Computed values

Within LDA, a substitutional Cl impurity at the S site (Cl(S)) in a sheet of YSI (1 out of 12) (remark: doubtful) is found to have a work function of 4.20 eV.